DFT results

r2SCAN+U gives CrTlCl₃ (C2/c, monoclinic) a volume of 26.3 A^3/atom. DD-r2SCANH gives BeP2O6 (P43212) a computed bandgap of 10.62 eV. HSE predicts that AsF₅ (arsenic pentafluoride) (I4, tetragonal) has a computed min. direct gap of 7.13 eV. GGA-PBE gives ScSI (P3m1, trigonal) a theoretical density of 3.56 g/cm³, a decomposition energy (negative if stable) of 50 meV/atom and an E_coh per atom of 4.42 eV atom⁻¹.